N4Sc4Zr (0 0 1) (I4/m, no. 87) / r2SCAN / work function: 2.57 eV
La9Pt26B10 (I4/mmm), (001) surface / r2SCAN / work function: 1.47 eV
AcAl9Co2 (20-21) (P6/mmm, no. 191), without spin polarization / r2SCAN / work function: 4.22 eV
Ca9O9W2 (0 0 1) (P4/nmm, no. 129) / r2SCAN / work function: 0.99 eV
CoSn-type PtTl (0001) / r2SCAN+rVV10 / work function: 3.86 eV
Nb2O7Sr3 (1 0 1) (I4/mmm, no. 139) / r2SCAN / work function: 2.12 eV
Hf3Mo2Si3 (P63/mcm), (0001) surface / r2SCAN / work function: 3.85 eV
Ta3Co3GaSiAs (P212121), (120) surface, no spin / r2SCAN / work function: 4.52 eV
Ag3MgNa2Te4 (01-11) (P-3m1, no. 164) / r2SCAN / work function: 4.77 eV
Hf3Li2N4 (0001) (R-3m, no. 166) / r2SCAN / work function: 2.80 eV
Al2RhZn (1 1 0) (P4/mmm, no. 123) / r2SCAN / work function: 4.58 eV
PdPtInPb (Cmcm), (151) surface / PBEsol / work function: 4.44 eV